{"formula": "Al2SbP", "sg": "I-42d", "xc": "r2SCAN", "density [g/cm³]": 3.49, "energy above competing phases [meV/atom]": 39, "cohesive energy [eV/atom]": 3.75}
{"formula": "LaY2Co", "sg": "Pnma", "xc": "r2SCAN", "largest atomic moment [μB]": 0.03, "magnetisation [T]": 0.02, "size of the spin polarisation at Fermi level [%]": 46}
{"formula": "copper dinitrate", "sg": "Pbca", "xc": "r2SCAN+U", "remark": "the magnetic order is undecided", "largest atomic moment [μB]": 0.71, "magnetisation [T]": 0.00, "lead of parallel spins over the best other order [meV per magnetic atom]": 0.0}
{"formula": "GeSi11As", "sg": "Cm", "case": "phosphorus at the silicon position (P_Si)", "xc": "derived from HSE06, and from a hydrogen-like model (on r2SCAN's band mass), and from the study of a defect (r2SCAN, against HSE06's band edges)", "formation energy of the ionised donor at the conduction-band bottom [eV]": -0.33}
{"formula": "Rb4AsBr3", "sg": "P21", "xc": "r2SCAN+rVV10", "shear modulus [GPa]": 7, "Young's modulus [GPa]": 17}
{"formula": "smithsonite (zinc(II) carbonate)", "sg": "R-3c", "xc": "DD-RSH-CAM with spin-orbit coupling", "calculated excess of the least direct gap over the band gap by DD-RSH-CAM [eV]": 0.85}
{"formula": "TaAg2Al5", "sg": "Pmma", "xc": "r2SCAN", "energy of formation [eV/atom]": -0.1}
{"formula": "IrTaF9", "sg": "P-1", "xc": "HSE06", "calculated least direct gap [eV]": 1.86}
{"formula": "In3GaO6", "sg": "R-3", "case": "gold interstitial defect (Au_i)", "xc": "r2SCAN, against HSE06's band edges", "defect's deepest level, from the nearer band edge [eV]": 1.03}
{"formula": "Ba16V7MoF48", "sg": "P-1", "xc": "r2SCAN+U", "density [g/cm³]": 4.75, "energy above competing phases [meV/atom]": 71}
{"formula": "CsLa2AgSe4", "sg": "C2/m", "xc": "r2SCAN+rVV10", "volume [Å³/atom]": 31}
{"formula": "V2SiO4", "sg": "Imma", "case": "neutral silicon-site vacancy (v_Si)", "xc": "r2SCAN", "change of the net moment by a vacancy [μB]": 1.53}